Computed values

compound	symmetry	system	functional	remark	result	measured
NaBeF3	C2/c	-	r2SCAN+rVV10	-	density 2.58 g/cm3; E_coh per atom 4.84 eV per atom	-
LiLu₂Al	P4/mmm	-	DFT-r2SCAN	-	net magnetization 0.00 μ_B/atom	-
Cs₃LaI₄Br₂	P-4	-	r2SCAN+rVV10	-	density 4.42 g/cm3; E_coh per atom 3.44 eV per atom	-
NbPtSn	F-43m	-	DFT-PBE	-	E_f -0.33 eV per atom	-
K₃TaTe₂Se₂	Fmm2	-	DFT-HSE06	-	theoretical min. direct gap 2.23 eV	-
Li₃NbO₄	Cmcm	-	r2SCAN, of the electrons alone, at long wavelengths	-	index of refraction 1.715; birefringence Δn 0.050	-
α-Hg2MoO4	C2/c	-	an optimally tuned hybrid (PBE-based, with a spin-orbit correction)	-	min. direct gap minus Eg (optimally tuned hybrid DFT) 0.08 eV	-
Nb₅B₈S₂	P-3m1	-	r2SCAN+rVV10	-	E_f -0.88 eV per atom	-
RbOs₂P₂	I4/mmm	-	DFT-r2SCAN	-	ρ(300 K) for 8 nm × 8 nm wire from r2SCAN 26.2 uOhm cm	-
cubic SrF2	Fm-3m	-	r2SCAN, of the electrons alone, at long wavelengths	-	index of refraction 1.469; birefringence Δn 0.000	refractive index = 1.438 (at 538 nm)
hexagonal GeSe	-	-	rev-vdW-DF2	-	net magnetization 0.00 μ_B/atom	-
Cs₂AgGeBr₄Cl₂	P4/mmm	-	r2SCAN+rVV10	-	E_f -1.31 eV per atom	-
CsLaO₂	P6₃/mmc	-	DFT-HSE06	-	theoretical band-gap energy 4.25 eV	-
Ca(SCN)₂	C2/c	gap: own, wavelength: 589, thickness: 500	r2SCAN with independent particles and r2SCAN's gap, where absorption reaches 1 per μm	by direct transitions alone, 0.28 eV above the indirect gap	absorption onset (α = 1 μm⁻¹) 4.10 eV	-
anatase (TiO₂)	-	-	G0W0@r2SCAN	-	G0W0-corrected r2SCAN minimum direct band gap 4.07 eV; energy difference between the lowest direct and fundamental quasiparticle gaps (G₀W₀, r²SCAN starting point) 0.34 eV	smallest direct gap = 3.5 eV (anatase)
Cs₂SrH₂F₂	I4/mmm	-	r2SCAN+rVV10	-	cell volume per atom 24.7 A^3/atom	-
Li₂Cd₃SnSb₄	P4/mmm	-	DFT-r2SCAN	-	energy width of the hyperbolic regime 0.00 eV; C*ab 2; lightness in CIE L*a*b* colour space 95; CIELAB a* 0.00; b* 1; smallest principal plasma frequency ħω_p 6.25 eV	-
Li₂ZnAl	F-43m	-	DFT-r2SCAN	-	phonon-limited resistivity at room temperature along the most conductive direction (r2SCAN) 6.16 uOhm cm; r2SCAN electrical resistivity anisotropy ratio (max/min) 1; phonon contribution to the resistivity at 77 K (Ziman formula, r2SCAN meta-GGA) 0.66 uOhm cm; r2SCAN phonon-limited TCR at room temperature 0.40 % per K; Drude relaxation time at room temperature (r2SCAN) 15.2 fs; ħω_p (r²SCAN) 7.23 eV	-
PdPtP₄	P2₁/c	-	DFT-r2SCAN	-	E_f -0.61 eV per atom	-
KIBr₂Cl₂	I-42m	-	r2SCAN+rVV10	-	density 3.31 g/cm3; formation energy with respect to competing phases 5 meV atom⁻¹; E_coh per atom 2.21 eV per atom	-
RaPH	P4/nmm	-	DFT-r2SCAN	-	theoretical band-gap energy 0.64 eV	-
Li2ScIn	Fm-3m	-	PBEsol with the coupling to phonons	-	γ 3.45 mJ/(mol K²)	-
TaSeS	P3m1	-	r2SCAN+D4	-	net magnetization 0.00 μ_B/atom	-
V₃Si₂	P4/mbm	wavelength: 633, thickness: 10	PBEsol, for the best-conducting or the mean polarisation	above a zero of ε1 at 0.90 eV that is too damped to count	lowest plasmon excitation energy (polarization-averaged or polarized along the best-conducting direction) 20.58 eV	-